HSE06 predicts that CaS₃Sn₂ (P3̄m1, trigonal) has a lowest photon energy hν with α ≥ 10 μm⁻¹ of 2.374 eV, a reflectance R at λ = 589 nm of 33.45 %, an index of refraction n for 589 nm light of 3.733, an optical constant k at λ = 589 nm of 0.193, an index of refraction n for 193 nm light of 1.186 and an optical constant k at λ = 193 nm of 2.151. HSE06 gives CuPN2 (I-42d) (+2.4% biaxial strain in the (001) plane) a lowest photon energy hν with α ≥ 10 μm⁻¹ of 4.819 eV, a reflectance R at λ = 589 nm of 14.56 %, an index of refraction n for 589 nm light of 2.234, an optical constant k at λ = 589 nm of 0.000, an index of refraction n for 193 nm light of 2.550 and an optical constant k at λ = 193 nm of 0.810. LC-ωPBE gives AuC₆F₅ (Cmcm, orthorhombic) a lowest photon energy hν with α ≥ 10 μm⁻¹ of 8.682 eV, a reflectance R at λ = 589 nm of 5.471 %, an index of refraction n for 589 nm light of 1.611, an optical constant k at λ = 589 nm of 0.000, an index of refraction n for 193 nm light of 1.768 and an optical constant k at λ = 193 nm of 0.000. HSE06 predicts that Al₂BaO₆Zr (R3̄, rhombohedral) has a lowest photon energy hν with α ≥ 10 μm⁻¹ of 6.478 eV, a reflectance R at λ = 589 nm of 7.674 %, an index of refraction n for 589 nm light of 1.766, an optical constant k at λ = 589 nm of 0.000, an index of refraction n for 193 nm light of 2.231 and an optical constant k at λ = 193 nm of 0.125. Measurements on unstrained OSr (rock-salt, Fm-3m) find a refractive index of 1.87 (at 589 nm). PBEsol predicts that OSr (P6₃/mmc, hexagonal) (under biaxial strain of +2% in the (112̄0) plane, other dimensions fixed) has a lowest photon energy hν with α ≥ 10 μm⁻¹ of 3.626 eV, a reflectance R at λ = 589 nm of 13.05 %, an index of refraction n for 589 nm light of 2.131, an optical constant k at λ = 589 nm of 0.000, an index of refraction n for 193 nm light of 2.138 and an optical constant k at λ = 193 nm of 0.565. HSE06 gives Al₂B₆N₅P₃ (P3m1, trigonal) ([11̄00] axis strained by +2%, remaining dimensions unchanged) a lowest photon energy hν with α ≥ 10 μm⁻¹ of 4.342 eV, a reflectance R at λ = 589 nm of 19.42 %, an index of refraction n for 589 nm light of 2.576, an optical constant k at λ = 589 nm of 0.010, an index of refraction n for 193 nm light of 3.264 and an optical constant k at λ = 193 nm of 1.032. Measurements on unstrained O2Se (P42/mbc) find a refractive index of 1.76 (at 589 nm). evGW0@r2SCAN gives O₂Se (P4₂/mbc, tetragonal) (-3.6% uniaxial strain parallel to [100]) a lowest photon energy hν with α ≥ 10 μm⁻¹ of 6.008 eV, a reflectance R at λ = 589 nm of 10.66 %, an index of refraction n for 589 nm light of 1.969, an optical constant k at λ = 589 nm of 0.000, an index of refraction n for 193 nm light of 2.955 and an optical constant k at λ = 193 nm of 0.560. HSEsol gives ordered MgTiIrIn₀.₅Al₀.₅ (P4̄m2, tetragonal) a lowest photon energy hν with α ≥ 10 μm⁻¹ of 1.875 eV, a reflectance R at λ = 589 nm of 53.55 %, an index of refraction n for 589 nm light of 6.122, an optical constant k at λ = 589 nm of 1.412, an index of refraction n for 193 nm light of 1.599 and an optical constant k at λ = 193 nm of 2.716.